Formula	Symmetry	Functional	Remark	Result
MgZn7O8	P3m1, #156	a search for surface states (r2SCAN)	may differ on a face or cut of like energy	calculated energy depth to which empty surface states extend into the bandgap 0.00 eV; calculated extent of occupied surface states into the band gap 0.39 eV; calculated total in-gap energy width of surface states 0.39 eV
zinc silicon phosphide	Pna21, #33	a search for surface states (r2SCAN)	may differ on a face or cut of like energy	calculated energy depth to which empty surface states extend into the bandgap 0.36 eV; calculated extent of occupied surface states into the band gap 0.00 eV; calculated total in-gap energy width of surface states 0.36 eV
Cu2BeSiSe2S2	Pc	a search for surface states (r2SCAN)	-	calculated energy depth to which empty surface states extend into the bandgap 0.00 eV; calculated extent of occupied surface states into the band gap 0.00 eV; calculated total in-gap energy width of surface states 0.00 eV
TlGeCl3	P21/m, #11	a search for surface states (r2SCAN+rVV10)	may differ on a face or cut of like energy	calculated energy depth to which empty surface states extend into the bandgap 0.00 eV; calculated extent of occupied surface states into the band gap 0.00 eV; calculated total in-gap energy width of surface states 0.00 eV
Mg3In2AlP3Se2S	Pmc21, #26	a search for surface states (r2SCAN+rVV10)	-	calculated energy depth to which empty surface states extend into the bandgap 0.00 eV; calculated extent of occupied surface states into the band gap 0.00 eV; calculated total in-gap energy width of surface states 0.00 eV
MgCdZn2Be4Te8	P1, #1	a search for surface states (r2SCAN)	may differ on a face or cut of like energy	calculated energy depth to which empty surface states extend into the bandgap 0.00 eV; calculated total in-gap energy width of surface states 0.00 eV
CaBePH	P4/nmm, #129	a search for surface states (r2SCAN)	-	calculated energy depth to which empty surface states extend into the bandgap 0.00 eV; calculated extent of occupied surface states into the band gap 0.11 eV; calculated total in-gap energy width of surface states 0.11 eV
Tl4In3AlS8	P4/nbm	a search for surface states (r2SCAN+rVV10)	-	calculated energy depth to which empty surface states extend into the bandgap 0.00 eV; calculated extent of occupied surface states into the band gap 0.00 eV; calculated total in-gap energy width of surface states 0.00 eV
InAlO3	R3c, #161	a search for surface states (r2SCAN)	-	calculated energy depth to which empty surface states extend into the bandgap 0.44 eV; calculated extent of occupied surface states into the band gap 0.30 eV; calculated total in-gap energy width of surface states 0.74 eV
Cu3Ga3Si5P8S4	C2, #5	a search for surface states (r2SCAN)	-	calculated energy depth to which empty surface states extend into the bandgap 0.35 eV; calculated extent of occupied surface states into the band gap 0.00 eV; calculated total in-gap energy width of surface states 0.35 eV
ZnAl2P2S	P3m1, #156	a search for surface states (r2SCAN)	-	calculated energy depth to which empty surface states extend into the bandgap 0.39 eV; calculated extent of occupied surface states into the band gap 0.06 eV; calculated total in-gap energy width of surface states 0.45 eV
Zn2Be2Se3S	Pmn21, #31	a search for surface states (r2SCAN)	may differ on a face or cut of like energy	calculated energy depth to which empty surface states extend into the bandgap 0.03 eV; calculated total in-gap energy width of surface states 0.03 eV
Mg6ZnAlSbTe7	Pmn21	a search for surface states (r2SCAN+rVV10)	may differ on a face or cut of like energy	calculated energy depth to which empty surface states extend into the bandgap 0.01 eV; calculated extent of occupied surface states into the band gap 0.00 eV; calculated total in-gap energy width of surface states 0.01 eV
GaAlP2	Pna21, #33	a search for surface states (r2SCAN)	may differ on a face or cut of like energy	calculated energy depth to which empty surface states extend into the bandgap 0.11 eV; calculated extent of occupied surface states into the band gap 0.00 eV; calculated total in-gap energy width of surface states 0.11 eV
Sr4GeSi3O8(OH)8	C2, #5	a search for surface states (r2SCAN)	may differ on a face or cut of like energy	calculated energy depth to which empty surface states extend into the bandgap 0.11 eV; calculated extent of occupied surface states into the band gap 0.37 eV; calculated total in-gap energy width of surface states 0.48 eV
SrHPO4	P-1	a search for surface states (r2SCAN)	-	calculated energy depth to which empty surface states extend into the bandgap 0.06 eV; calculated extent of occupied surface states into the band gap 0.11 eV; calculated total in-gap energy width of surface states 0.16 eV
CuPt-ordered GaAlAs2	R3m, #160	a search for surface states (r2SCAN)	may differ on a face or cut of like energy	calculated energy depth to which empty surface states extend into the bandgap 0.05 eV; calculated extent of occupied surface states into the band gap 0.00 eV; calculated total in-gap energy width of surface states 0.05 eV
ScAl7N8	Cm	a search for surface states (r2SCAN)	-	calculated energy depth to which empty surface states extend into the bandgap 1.57 eV; calculated extent of occupied surface states into the band gap 0.77 eV; calculated total in-gap energy width of surface states 2.34 eV
ZnAl2As2Te	Pca21, #29	a search for surface states (r2SCAN)	-	calculated energy depth to which empty surface states extend into the bandgap 0.00 eV; calculated extent of occupied surface states into the band gap 0.00 eV; calculated total in-gap energy width of surface states 0.00 eV
Al3Si2As3	Pmn21	a search for surface states (r2SCAN)	-	calculated energy depth to which empty surface states extend into the bandgap 0.27 eV; calculated extent of occupied surface states into the band gap 0.01 eV; calculated total in-gap energy width of surface states 0.28 eV
Hg3BeSe4	I-42m	a search for surface states (r2SCAN+rVV10)	may differ on a face or cut of like energy; a narrow gap among heavy atoms, without spin-orbit coupling	calculated energy depth to which empty surface states extend into the bandgap 0.00 eV; calculated extent of occupied surface states into the band gap 0.00 eV; calculated total in-gap energy width of surface states 0.00 eV
BaMg3Ga2Ge2O10Cl2	P-1, #2	a search for surface states (r2SCAN)	may differ on a face or cut of like energy	calculated energy depth to which empty surface states extend into the bandgap 0.00 eV; calculated extent of occupied surface states into the band gap 0.46 eV; calculated total in-gap energy width of surface states 0.46 eV
Zn2SnSiN4	Pmn21, #31	a search for surface states (r2SCAN)	-	calculated energy depth to which empty surface states extend into the bandgap 0.00 eV; calculated extent of occupied surface states into the band gap 0.13 eV; calculated total in-gap energy width of surface states 0.13 eV
GaAl3O6	R-3, #148	a search for surface states (r2SCAN)	-	calculated energy depth to which empty surface states extend into the bandgap 1.28 eV; calculated extent of occupied surface states into the band gap 0.16 eV; calculated total in-gap energy width of surface states 1.44 eV
Ca3MgCdO5	P1, #1	a search for surface states (r2SCAN)	may differ on a face or cut of like energy	calculated energy depth to which empty surface states extend into the bandgap 0.31 eV; calculated extent of occupied surface states into the band gap 0.23 eV; calculated total in-gap energy width of surface states 0.54 eV
Mg2CdZn2S5	P21, #4	a search for surface states (r2SCAN)	may differ on a face or cut of like energy	calculated energy depth to which empty surface states extend into the bandgap 0.00 eV; calculated extent of occupied surface states into the band gap 0.01 eV; calculated total in-gap energy width of surface states 0.01 eV